DFT results

the reaction Ni(tmeda)Cl2(g) + 5/6 Si3H8(g) → NiSi2(s) + tmeda(g) + 1/2 SiCl4(g) + 10/3 H2(g), tmeda: tetramethylethylenediamine | r2SCAN+rVV10//rev-vdW-DF2 (remark: this method missed its lab check, putting depositions too far uphill) | electronic energy of reaction -1.84 eV | reaction free energy ΔG(T = 200 °C, pi = 1 bar for each gas) -3.65 eV | reaction free energy ΔG(T = 300 °C, pi = 1 bar for each gas) -3.97 eV | reaction free energy ΔG(T = 400 °C, pi = 1 bar for each gas) -4.30 eV
reaction Ru(CH3)Cp(CO)2(g) + 7 O2(g) → Ru(s) + 8 CO2(g) + 4 H2(g) | optB88-vdW//rev-vdW-DF2 (remark: this method missed its lab check, putting depositions too far uphill) | electronic energy of reaction -28.72 eV | reaction free energy ΔG(T = 200 °C, pi = 1 bar for each gas) -31.12 eV | reaction free energy ΔG(T = 300 °C, pi = 1 bar for each gas) -31.52 eV | reaction free energy ΔG(T = 400 °C, pi = 1 bar for each gas) -31.94 eV
reaction 1/2 [RhCl(PF3)2]2(g) + 1/2 Zn(C2H5)2(g) → Rh(s) + 1/2 ZnCl2(g) + 2 PF3(g) + 1/2 C2H4(g) + 1/2 C2H6(g) | optB88-vdW//rev-vdW-DF2 (remark: this method missed its lab check, putting depositions too far uphill) | electronic energy of reaction 0.35 eV | reaction free energy ΔG(T = 200 °C, pi = 1 bar for each gas) -1.62 eV | reaction free energy ΔG(T = 300 °C, pi = 1 bar for each gas) -1.99 eV | reaction free energy ΔG(T = 400 °C, pi = 1 bar for each gas) -2.36 eV
reaction MoCp(CO)2(NO)(g) + 5 H2O2(g) → Mo(s) + 6 CO2(g) + CO(g) + 15/2 H2(g) + 1/2 N2(g) | RPBE//rev-vdW-DF2 (remark: this method missed its lab check, putting depositions too far uphill) | electronic energy of reaction -14.31 eV | reaction free energy ΔG(T = 200 °C, pi = 1 bar for each gas) -20.91 eV | reaction free energy ΔG(T = 300 °C, pi = 1 bar for each gas) -21.97 eV | reaction free energy ΔG(T = 400 °C, pi = 1 bar for each gas) -23.04 eV
the reaction Ru(Me-amd)2(CO)2(g) + 6 Al(CH3CH(CH2)CH3)3(g) → RuAl6(s) + 6 CH3CH(CH3)CH3(g) + 25/2 CH3C(CH2)CH3(g) + 2 CH3CHNCH3(g) + 2 CO(g) + 2 NH3(g), Me-amd: N,N'-dimethylacetamidinate | optB88-vdW//rev-vdW-DF2 (remark: this method missed its lab check, putting depositions too far uphill) | electronic energy of reaction 3.86 eV | reaction free energy ΔG(T = 200 °C, pi = 1 bar for each gas) -9.76 eV | reaction free energy ΔG(T = 300 °C, pi = 1 bar for each gas) -12.39 eV | reaction free energy ΔG(T = 400 °C, pi = 1 bar for each gas) -15.00 eV
reaction IrCl(CO)3(g) + 1/2 SiH(CH3)3(g) → Ir(s) + 1/2 SiCl(CH3)3(g) + 3 CO(g) + 1/2 HCl(g) | r2SCAN+rVV10//rev-vdW-DF2 (remark: this method missed its lab check, putting depositions too far uphill) | electronic energy of reaction 1.49 eV | reaction free energy ΔG(T = 200 °C, pi = 1 bar for each gas) -0.26 eV | reaction free energy ΔG(T = 300 °C, pi = 1 bar for each gas) -0.59 eV | reaction free energy ΔG(T = 400 °C, pi = 1 bar for each gas) -0.92 eV
process that consumes WO2Cl2(g), 2 SiCl4(g) and 7 H2(g) to deposit WSi2(s) and evolve 10 HCl(g) and 2 H2O(g) | RPBE//rev-vdW-DF2 (remark: this method missed its lab check, putting depositions too far uphill) | electronic energy of reaction 5.57 eV | reaction free energy ΔG(T = 200 °C, pi = 1 bar for each gas) 4.25 eV | reaction free energy ΔG(T = 300 °C, pi = 1 bar for each gas) 3.89 eV | reaction free energy ΔG(T = 400 °C, pi = 1 bar for each gas) 3.54 eV
reaction MoCl5(g) + 13/4 SiH3N(CH3)2(g) → MoSi2(s) + 5/4 SiCl4(g) + 13/4 CH3NCH2(g) + 13/2 H2(g) | r2SCAN+rVV10//rev-vdW-DF2 (remark: this method missed its lab check, putting depositions too far uphill) | electronic energy of reaction 0.10 eV | reaction free energy ΔG(T = 200 °C, pi = 1 bar for each gas) -4.32 eV | reaction free energy ΔG(T = 300 °C, pi = 1 bar for each gas) -5.08 eV | reaction free energy ΔG(T = 400 °C, pi = 1 bar for each gas) -5.85 eV
reaction 2 Ru(dmbd)(CO)3(g) + 3 SiHCl3(g) → Ru2Si3(s) + 6 C2H2(g) + 6 CO(g) + H2(g) + 9 HCl(g), dmbd: 2,3-dimethylbutadiene | r2SCAN+rVV10//rev-vdW-DF2 (remark: this method missed its lab check, putting depositions too far uphill) | electronic energy of reaction 26.52 eV | reaction free energy ΔG(T = 200 °C, pi = 1 bar for each gas) 13.07 eV | reaction free energy ΔG(T = 300 °C, pi = 1 bar for each gas) 10.63 eV | reaction free energy ΔG(T = 400 °C, pi = 1 bar for each gas) 8.19 eV
the reaction RuH2(PF3)4(g) + 1/2 [AlCl3]2(g) + 1/2 H2(g) → RuAl(s) + 4 PF3(g) + 3 HCl(g) | r2SCAN+rVV10//rev-vdW-DF2 (remark: this method missed its lab check, putting depositions too far uphill) | electronic energy of reaction 5.63 eV | reaction free energy ΔG(T = 200 °C, pi = 1 bar for each gas) 1.75 eV | reaction free energy ΔG(T = 300 °C, pi = 1 bar for each gas) 1.00 eV | reaction free energy ΔG(T = 400 °C, pi = 1 bar for each gas) 0.27 eV